scalar-relativistic r²SCAN gives the isolated neutral Co–Cd diatomic system (lowest electronic state found, relative to the separated-atom limit) (remark: not checked against measurements; r2SCAN's free Co atom has a configuration that isn't the lowest in CCSD(T)) an interaction energy (1 Å apart) of 144.2 eV, an interaction energy (1.1 Å apart) of 93.73 eV, an interaction energy (1.2 Å apart) of 60.85 eV, an interaction energy (1.3 Å apart) of 39.51 eV, an interaction energy (1.4 Å apart) of 25.84 eV and an interaction energy (1.5 Å apart) of 16.65 eV.